{"formula": "triclinic LuSc5IrO12", "sg": "#1", "xc": "HSE06", "cell volume per atom [Å³ per atom]": 11.5}